{"formula": "bare W(110) surface", "case": "one impact of a neutral 5 eV H atom, incidence: normal, aim offset: 0.1 Å from the highest W, impact parameters: 0.10 Å (W, top) and 1.48 Å (W, 2.1 Å below top), slab: 0 K, depth origin: highest host atom (negative = above)", "xc": "r²SCAN molecular dynamics", "remark": "one trajectory, not a mean; leaves out the loss to the electrons, which may be larger", "kinetic energy (KE) of the substrate atoms at a simulation time of 10.5 fs [eV]": 0.09, "kinetic energy (KE) of the substrate atoms at a simulation time of 50.5 fs [eV]": 0.03}
{"formula": "bare Pt(111) surface", "case": "one impact of a neutral 6.8 eV Xe atom, angle to normal: 30°, impact parameters: 1.34 Å and 1.09 Å (two top-layer Pt atoms), slab temperature: 0 K, depth origin: topmost host atom, positive downward", "xc": "r²SCAN molecular dynamics", "remark": "one trajectory, not a mean", "kinetic energy (KE) of the substrate atoms at a simulation time of 1.3 fs [eV]": 0.00, "kinetic energy (KE) of the substrate atoms at a simulation time of 24 fs [eV]": 0.00, "kinetic energy (KE) of the substrate atoms at a simulation time of 44.4 fs [eV]": 0.00, "kinetic energy (KE) of the substrate atoms at a simulation time of 64.9 fs [eV]": 0.00, "kinetic energy (KE) of the substrate atoms at a simulation time of 87.4 fs [eV]": 0.34, "kinetic energy (KE) of the substrate atoms at a simulation time of 93 fs [eV]": 0.77}
{"formula": "clean Si(100)-p(2×2) with buckled dimers", "case": "one impact of a neutral 25 eV Ar atom, incidence: normal, aim offset: 0.1 Å from the highest Si, impact parameters: 0.10 Å (Si, top) and 1.82 Å (Si, 1.4 Å below top), slab: 0 K, depth origin: highest host atom (negative = above)", "xc": "r²SCAN molecular dynamics", "remark": "one trajectory, not a mean", "kinetic energy (KE) of the substrate atoms at a simulation time of 1.2 fs [eV]": 0.00, "kinetic energy (KE) of the substrate atoms at a simulation time of 7.1 fs [eV]": 0.00, "kinetic energy (KE) of the substrate atoms at a simulation time of 13.1 fs [eV]": 0.02, "kinetic energy (KE) of the substrate atoms at a simulation time of 19.2 fs [eV]": 0.30, "kinetic energy (KE) of the substrate atoms at a simulation time of 26.4 fs [eV]": 7.34, "kinetic energy (KE) of the substrate atoms at a simulation time of 28 fs [eV]": 11.26}